Computed values

We ran r2SCAN on rock-salt YS (Fm-3m) and found that its crystallographic density D_x is 4.76 g/cc, its energy above the convex hull of competing phases is -28 meV/atom, its cohesive energy per atom is 5.80 eV atom⁻¹ and its density of states at the Fermi level is 0.45 per eV per atom. Measurements on it find a density of 4.92 g/cm³ (cubic).

When PtLi2H6 (#225) is calculated with r²SCANh, the heat of formation is -0.4 eV atom⁻¹.

We ran phonons alone in PBEsol, at 300 K on Ga2NiLi (#225) and found that its electronic mean free path ℓ at room temperature is 14.3 nm.

When AlNi4La (#65) (element: Ni) is calculated with r²SCAN, with a core hole, the average Ni 2p3/2 binding energy (core-hole method) is 852.28 eV and the site-to-site spread in Ni 2p3/2 binding energy (max − min) is 0.03 eV.